DFT results

KMnOsO6 [P312]
functional: DFT-r2SCAN
heat of formation: -1.54 eV per atom

EuF5Ni [C2/c, monoclinic]
functional: r2SCAN+U
heat of formation: -3.21 eV per atom

C13H14N2 [P-1, triclinic]
functional: r2SCAN+rVV10
heat of formation: -0.05 eV per atom

GePt3 [Imma, orthorhombic]
functional: DFT-r2SCAN
heat of formation: -0.31 eV per atom

InLu13Ni6 [R-3m, rhombohedral]
functional: DFT-r2SCAN
heat of formation: -0.36 eV per atom

Al2As2CsO7Rb [Imm2, orthorhombic]
functional: DFT-r2SCAN
heat of formation: -2.31 eV per atom

Ca4F10Li [C2/m, monoclinic]
functional: DFT-r2SCAN
heat of formation: -3.79 eV per atom

Ba2SeTe [R3m, rhombohedral]
functional: r2SCAN+rVV10
heat of formation: -2.15 eV per atom

CaPu2I6 [C2/m]
functional: r2SCAN+rVV10
heat of formation: -1.52 eV per atom

Ni4Si2Zr3 [P-62m, hexagonal]
functional: DFT-r2SCAN
heat of formation: -0.70 eV per atom

AlRhZr4 [I422, tetragonal]
functional: DFT-r2SCAN
heat of formation: -0.46 eV per atom

Pr3InO [Pm-3m]
functional: DFT-r2SCAN
heat of formation: -1.55 eV per atom

Au4TiY [P4/mmm, tetragonal]
functional: DFT-r2SCAN
heat of formation: -0.66 eV per atom

AuGaNSr2 [P2_1/m, monoclinic]
functional: DFT-r2SCAN
heat of formation: -0.72 eV per atom

Ba5Mn4O21Sm8 [I4/m, tetragonal]
functional: r2SCAN+U
heat of formation: -3.22 eV per atom

B6C3NbTh2 [P6/mmm, hexagonal]
functional: DFT-r2SCAN
heat of formation: -0.61 eV per atom